HfO4Zr (space group I41/a)
functional: PET-OMAD-S (machine-learned potential)
energy of mixing from HfO2 and ZrO2 in the P42/nmc structure: 0.440 meV/atom

HfO8Zr3 (space group I-42m)
functional: optB88-vdW
remark: doubtful: it includes the strain energy of another functional's geometry
energy of mixing from HfO2 and ZrO2 in the P42/nmc structure: 1.263 meV/atom